Computed values

Task: estimate the r²SCAN result for the (110) surface of VNi2Zn [P4/mmm] (5.4 Å film).
Answer: average distance from each atom to its closest neighbor 2.472 Å, film thickness t from the outermost nuclear positions 3.948 Å and closest atom–atom distance 2.457 Å